First-principles data

Compound	Space group	Method	Result
monoclinic Ti₂Nb₄N₃Cl₄F₂	#12	r2SCAN+D4	calculated density 5.24 g/cm^3; DOS(E_F) 0.295 per eV per atom
triclinic LiFeB₂O₅	#2	r2SCAN+U	calculated density 3.24 g/cm^3; energy relative to the most stable decomposition products 59 meV/atom